Calculations on Pb4Se3S in Pm-3m with DFT-PBEsol yield a shear modulus (Hill average) of 30.00 GPa, a Young's modulus (Hill average) of 76.16 GPa, a highest zone-centre vibration of the computed cell of 97.58 cm⁻¹, an energy of mixing from PbSe and PbS in the Fm-3m structure of 9.492 meV/atom, a Poisson's ratio (Hill average) of 0.269 and a longitudinal speed of sound in a polycrystal of 3.407 km/s.
Calculations on Rb$_2$TaSCl$_5$ in I4mm with PET-OMAD-S (machine-learned potential) yield a shear modulus (Hill average) of 6.17 GPa, a Young's modulus (Hill average) of 15.94 GPa, an elastic constant C11 of 25.04 GPa, an elastic constant C12 of 6.15 GPa, an elastic constant C13 of 8.97 GPa and an elastic constant C33 of 17.29 GPa.